Se5TeZn6 (space group Cm, no. 8), Te(Se)⁰ (site 4 of 5), simulation box of 36 atoms | DD-RSH-CAM | calculated widest gap near the Fermi level: 2.651 eV | calculated gap between filled and empty levels: 2.651 eV
C6Mn2N6Ru (space group P-31m, no. 162), H(i)⁰, 30-site supercell, all Δμ = 0 relative to the elemental phases | HSE06 | defect formation energy: 1.47 eV
BSSe (space group P-1, no. 2), Li(i)⁰, simulation box of 36 atoms | DD-RSH-CAM | calculated widest gap near the Fermi level: 2.200 eV | calculated gap between filled and empty levels: 2.200 eV | net spin moment of the cell: 1 μB | largest spin moment on one atom: 0.214 μB
AuIn4PdSr2 (space group Amm2, no. 38), Pt(Pd), 1 in every 4 substituted | r2SCAN | lattice constant a: 7.863 Å | lattice constant b: 4.565 Å | lattice constant c: 11.24 Å | mean distance from the doped site to its 9 nearest neighbours: 2.977 Å | change in volume per atom: -0.118 %
Ba4Rh2Ag (space group I-42d), Pt substituting for Ag, 1 in 4 | r2SCAN | substitution energy: -1.29 eV
CaF4Pd (space group I4/mcm, no. 140), Sc(Ca), 1 in every 4 substituted | PET-OMat-S (machine-learned potential) | substitution energy: -0.40 eV
CdMgTe6Zn4 (space group P3m1, no. 156), V(Cd)⁰, simulation box of 48 atoms | HSE06 | calculated widest gap near the Fermi level: 1.735 eV | calculated gap between filled and empty levels: 0.000 eV
Ga19Sn2P15Sb6 (space group Cm), middle pair | HSE06 | calculated widest gap near the Fermi level: 0.406 eV | calculated gap between filled and empty levels: 0.406 eV
YbNi4P2 (space group P42/mnm) | HSE06 (remark: doubtful: it includes the strain energy of another functional's geometry) | energy of formation: -0.70 eV per atom
Cu2NiRu (space group R3m, no. 160) | r2SCAN (remark: doubtful: the cells may be in different spin or electronic states, so their differences needn't come from the stated change) | density of states within about 0.2 eV of the Fermi level: 0.878 states/eV per atom
CaFeGe2Ir (space group I-4m2, no. 119) | PBEsol | bulk modulus: 118 GPa
Ge4Nb3Ti2Zr (space group Amm2, no. 38) | PBEsol+DMFT | largest lasting moment of a d shell in the paramagnet: 0.081 μB | largest instantaneous moment of a d shell: 1.735 μB | mass enhancement of the quasiparticles: 1.109
AsBiCa2Cd (space group Cmc21, no. 36) | r2SCAN | mean electron mass: 0.11 electron masses
Cs2H4Ni (space group I4/mmm, no. 139) | LDA | bulk modulus: 17 GPa
Ga2Ir3La3 (space group P21/m, no. 11), Ga(Ir)⁰ (8-fold site), simulation box of 32 atoms | HSE06 | density of states within about 0.4 eV of the Fermi level: 0.500 states/eV per atom
Sn3SiGe4 (space group Cm), neutral Ge vacancy (site 1 of 8), 48-atom cell, from the pure elements | PET-OMat-S (machine-learned potential) (remark: doubtful: a label or description may not fit the structure that was computed) | defect formation energy: 2.46 eV
ordered InAs0.5Sb0.5 (space group I-42d, no. 122), (110) surface plane, 6.7 Å thick film | MS-B86bl (remark: doubtful: it includes the strain energy of another functional's geometry) | surface energy: 0.41 J/m²
Te4VZr (space group P2/m, no. 10) | r²SCAN+D3(BJ) | spin polarisation near the Fermi level: 44.25 % | largest spin moment on one atom: 1.833 μB
Cs2K2O4Os (space group C2/m, no. 12), (010) surface plane, 6.4 Å thick film | PBEsol | surface energy: 0.37 J/m²
hexagonal chromium disilicide, Br(Si), 1 in every 18 substituted | PBEsol+DMFT | largest lasting moment of a d shell in the paramagnet: 0.338 μB | largest instantaneous moment of a d shell: 1.923 μB
Co2Hf3NiSi3 (space group P3m1, no. 156), V(Hf)⁰ (next to 3 Co, 1 Ni and 6 Si), 36-site supercell, all Δμ = 0 relative to the elemental phases | PBEsol | defect formation energy: 2.62 eV
BiSSbSe2 (space group Pm, no. 6) | r²SCAN+D3(BJ)+SOC | volume: 27.0 Å³ per atom
AlCoTi2 (space group R3m, no. 160), (11-20) surface plane, 5.7 Å thick film | PBEsol | mean distance to the nearest neighbour: 2.392 Å | distance between the film's outermost nuclei: 4.466 Å | shortest distance between two atoms: 2.221 Å
Br2Cl2CuRb2 (space group Cmce, no. 64), (110) surface plane, 9.8 Å thick film | PBEsol | mean distance to the nearest neighbour: 2.599 Å | distance between the film's outermost nuclei: 9.212 Å | shortest distance between two atoms: 2.237 Å